Calculated properties

orthorhombic intermetallic ScZr5Al6 (space group Immm) by r2SCAN meta-GGA => bulk modulus B0 104 GPa
tetragonal intermetallic YPd5Ag2 (space group I4/mmm) by r2SCAN meta-GGA => bulk modulus B0 136 GPa
hexagonal Ti4InC2Se (space group P-6m2) by r2SCAN meta-GGA => bulk modulus B0 150 GPa
rhombohedral intermetallic BaRhIrCu (space group R3m) by r2SCAN meta-GGA => bulk modulus B0 88 GPa
cubic Zr4Co7Si6 (zirconium cobalt silicide) (space group Im-3m) by r2SCAN meta-GGA => bulk modulus B0 189 GPa
tetragonal Na5Er4Si4O16F (space group I-4) by r2SCAN meta-GGA => bulk modulus B0 123 GPa
tetragonal intermetallic ScZrCoRu (space group P4mm) by r2SCAN meta-GGA => bulk modulus B0 141 GPa
orthorhombic Zr3AlS (zirconium aluminum sulfide) (space group Cmcm) by r2SCAN meta-GGA => bulk modulus B0 123 GPa
orthorhombic Cs3PaTe4 (cesium protactinium telluride) (space group Cmmm) by r²SCAN+rVV10 => bulk modulus B0 20 GPa
orthorhombic MnFeGe (manganese iron germanide) (space group Pnma) by r2SCAN meta-GGA => bulk modulus B0 139 GPa
orthorhombic Ba2ZnAsP (space group Pmmn) by r²SCAN+rVV10 => bulk modulus B0 44 GPa
tetragonal Ba2MnSi2O7 (space group P-42_1m) by r²SCAN+U => bulk modulus B0 88 GPa
MgRhAuIn (space group P4mm) by r2SCAN meta-GGA => bulk modulus B0 120 GPa
monoclinic antimonous sulfate (space group P2_1/c) by r2SCAN meta-GGA => bulk modulus B0 26 GPa
monoclinic Cu2HgSnSeS3 (space group Cm) by r2SCAN meta-GGA => bulk modulus B0 68 GPa
rhombohedral Y8P3Te4S (space group R-3m) by r²SCAN+rVV10 => bulk modulus B0 79 GPa
monoclinic Ga2Ti7O6 (gallium titanium oxide) (space group C2/m) by r2SCAN meta-GGA => bulk modulus B0 180 GPa
triclinic CsC4O3N2H4I (space group P-1) by r2SCAN meta-GGA => bulk modulus B0 12 GPa
hexagonal intermetallic PdPtZn3Sn2 (space group P6_3/mmc) by r2SCAN meta-GGA => bulk modulus B0 114 GPa
monoclinic intermetallic Pd5Bi (space group C2/m) by r2SCAN meta-GGA => bulk modulus B0 155 GPa
hexagonal Sr2PdAgP2 (strontium palladium silver phosphide) (space group P-6m2) by r2SCAN meta-GGA => bulk modulus B0 70 GPa
tetragonal intermetallic Ba2Pt (space group P4_2/mnm) by r2SCAN meta-GGA => bulk modulus B0 26 GPa
trigonal Sr3Al2NbO9 (strontium aluminum niobium oxide) (space group P-3m1) by r2SCAN meta-GGA => bulk modulus B0 178 GPa
tetragonal intermetallic Ca4Ag3Ga (space group P4/mmm) by r2SCAN meta-GGA => bulk modulus B0 41 GPa
cubic intermetallic Y2PdZn (space group Fm-3m) by r2SCAN meta-GGA => bulk modulus B0 80 GPa
rhombohedral Ca2Rh3Ge (calcium rhodium germanide) (space group R-3m) by r2SCAN meta-GGA => bulk modulus B0 124 GPa
hexagonal intermetallic Ca6GaSn2 (space group P-62m) by r2SCAN meta-GGA => bulk modulus B0 35 GPa
monoclinic Zn3SeS2 (space group Cc) by r2SCAN meta-GGA => bulk modulus B0 74 GPa
orthorhombic BaGaN (barium gallium nitride) (space group Cmcm) by r2SCAN meta-GGA => bulk modulus B0 55 GPa
cubic Lu4Rh7Ge6 (lutetium rhodium germanide) (space group Im-3m) by r2SCAN meta-GGA => bulk modulus B0 156 GPa
WOI3 (space group P42/mnm) by r²SCAN+U+rVV10 => bulk modulus B0 30 GPa
cubic intermetallic Rh7Pt (space group Fm-3m) by r2SCAN meta-GGA => bulk modulus B0 282 GPa